Calculated properties

When the reaction Cl* + Hf(MeCp)2Me(OMe) → Me* + Hf(MeCp)2Cl(OMe) (Hf(MeCp)2Me(OMe) = methoxo(methyl)bis(methylcyclopentadienyl)hafnium) on chlorinated m-HfO2(-111) (2.3 terminal Cl/nm², 6.9 bridging Cl/nm²) (1.31 nm² cell, gas at 10 Pa) is calculated with transition-state theory on optB88-vdW//r2SCAN+rVV10 (remark: r2SCAN+rVV10 missed its lab check on sticking probabilities; includes the strain of a crowded layer), the log10 of the net rate per site in s⁻¹ at 150 °C, ignoring competing reactions is -14.8, the log10 of the net rate per site in s⁻¹ at 250 °C, ignoring competing reactions is -12.8, the log10 of the net rate per site in s⁻¹ at 350 °C, ignoring competing reactions is -11.4 and the log10 of the net rate per site in s⁻¹ at 450 °C, ignoring competing reactions is -10.4.
When the reaction Si2Cl6 → Si(SiCl3)Cl2* + Cl* at a full inhibitor layer of butanethiol (bound by BuSH → C4H9S* + ½ H2; 5.6 per nm²) on bare (100) face of TiN (1.78 nm² cell, gas at 10 Pa) is calculated with transition-state theory on rev-vdW-DF2//r2SCAN+rVV10 (remark: not checked against measurements; from a constrained structure, not a true saddle; the final products' energy is unknown; the reference layer relaxed to a lower form; with estimated vibrations), the log10 of the net rate per site in s⁻¹ at 250 °C, ignoring competing reactions is -35.5, the log10 of the net rate per site in s⁻¹ at 400 °C, ignoring competing reactions is -27.9 and the log10 of the net rate per site in s⁻¹ at 550 °C, ignoring competing reactions is -23.0.
We ran rev-vdW-DF2//r2SCAN+rVV10 on the reaction Mo(MeCp)(CO)2(NO) → Mo(MeCp)(CO)(NO)* + CO (Mo(MeCp)(CO)2(NO) = dicarbonyl(methylcyclopentadienyl)(nitrosyl)molybdenum) at a full inhibitor layer of bis(dimethylamino)dimethylsilane (bound by SiMe2(NMe2)2 + H* → SiC4H12N* + C2H7N; 2.1 per nm²) on amorphous SiO2 with 4.1 OH per nm² (1.45 nm² cell) (remark: not checked against measurements; an unconfirmed saddle; one patch of a glass that a learned potential made; the slab has a lower form) and found that its apparent barrier (transition state vs. separated reactants) is 1.67 eV, its Ea from the adsorbed state is 2.39 eV and its ΔETS = ETS(with inhibitor) − ETS(without inhibitor), best site on each surface is 0.77 eV.